Simulation summary

[DFT-r2SCAN] ordered W0.75Mo0.25O2 (Imm2, #44) (remark: doubtful: it includes the strain energy of another functional's geometry): E_form = -2.05 eV/atom
[PBE+D3] Sn2SiGeO8 (Immm, #71), neutral Sn vacancy defect (VSn), cell size N_atoms = 24: theoretical gap between the highest occupied and lowest unoccupied levels = 0.000 eV
[DFT-r2SCAN] Hf2ZrS3Se3 (Cm, #8), sheet, 1-layer: theoretical band gap = 0.96 eV
[PET-OMat-S (machine-learned potential)] C14 Be2Fe(10-10) surface (P63/mmc, #194), 7.2 Å slab: surface energy per unit area = 2.92 J m⁻²
[DFT-PBE] Sr2CrVO6 (strontium chromium vanadium oxide) (Fm-3m, #225), neutral Sr vacancy defect (Va(Sr)), cell size N_atoms = 40: net μ_spin per cell = 10 μ_B, largest atomic spin magnetic moment = 2.122 μ_B
[MACE-MPA-0 (machine-learned potential)] HfZr5N6 (hafnium zirconium nitride) (P2/m, #10), neutral N vacancy defect (VN) (site 2 of 4), 24-atom supercell, referenced to the pure elements: formation enthalpy = 3.16 eV
[PBE+D3(BJ)] NbW2MoSe8 (niobium tungsten molybdenum selenide) (Pmm2, #25), neutral Se-on-W antisite defect (SeW) (site 1 of 2), 24-atom supercell, referenced to the pure elements: formation enthalpy = 3.58 eV
[DFT-PBE] ordered Sn0.5Si0.5O2 (Cmmm, #65), N-for-O substitution (NO) (4-fold site), doped with 6.25% nitrogen and biaxially strained by +3% in the (010) plane (tetragonal {110}): net μ_spin per cell = 1 μ_B, largest atomic spin magnetic moment = 0.583 μ_B
[PET-MAD-S 1.6 (machine-learned potential)] tetragonal palladium(II) fluoride(100) surface, 12.0 Å slab: surface energy per unit area = 0.72 J m⁻²
[GFN1-xTB (tight binding)] rhombohedral tungsten disulfide, vanadium-for-W substitution, V doping level: 25%: theoretical widest band gap in the vicinity of the Fermi level = 0.659 eV, theoretical gap between the highest occupied and lowest unoccupied levels = 0.000 eV [expt.: undoped WS2 (3R, R3m): optical gap = 2.07 eV]
[DFT-PBE] Fe-Co compound Fe4Co (I4/m, #87), neutral Fe-on-Co antisite defect (FeCo), supercell of 25 atoms, under cobalt-rich conditions: formation enthalpy = 0.24 eV
[DFT-PBEsol] MgHgZnTe3 (magnesium mercury zinc telluride) (P3m1, #156), neutral Hg vacancy defect (VHg), 24-atom supercell, referenced to the pure elements (remark: doubtful): formation enthalpy = 1.71 eV
[PET-MAD-S 1.6 (machine-learned potential)] Ag2SbPS6 (Cm): elastic Debye temperature θD = 162.8 K
[DFT (LDA)] Ga2AlN3 (gallium aluminum nitride) (P3m1, #156), (11-20) surface, 9.5 Å slab: electron affinity (EA) = 4.16 eV
[DFT-PBEsol] Zn3SeTe2(100) surface (Imm2, #44), 6.3 Å slab: theoretical minimum direct band gap = 1.864 eV
[PW91] ordered MnSb0.75As0.25 (P-6m2, #187): total magnetic moment per atom = 1.56 μB/atom
[PET-MAD-S 1.6+D3(BJ) (machine-learned potential)] tetragonal LaVO4 (I41/amd), (100) surface, 7.5 Å film: surface energy per unit area = 0.66 J m⁻²
[DFT-PBE] BaZn2 (Imma): DOS within ~0.4 eV of EF = 0.698 states/eV per atom
[DFT-PBEsol] L10 NiFe(110) surface (P4/mmm, #123), 8.7 Å slab: work function Φ = 4.70 eV
[DFT-PBE] Zr5C2N3 (R-3m, #166), neutral Zr vacancy defect (VZr) (site 3 of 3), cell size N_atoms = 40: DOS within ~0.4 eV of EF = 0.217 states/eV per atom
[DFT-PBEsol] LaLuTa2O8 (lanthanum lutetium tantalum oxide) (P2, #3): average electron effective mass = 1.82 m_e
[DFT-PBEsol] Au-Ag compound Au4Ag (C2/m, #12), (001) surface, 6.1 Å slab: theoretical band gap = 0.00 eV
[PBE+D3(BJ)] CaCdBr4 (calcium cadmium bromide) (P2/m, #10): theoretical minimum direct band gap = 3.025 eV
[DFT-PBE] HfZr4C2N3 (Cm, #8), O-for-C substitution (OC) (next to 2 Hf and 4 Zr), on 1 of 6 sublattice sites: substitution energy = -2.99 eV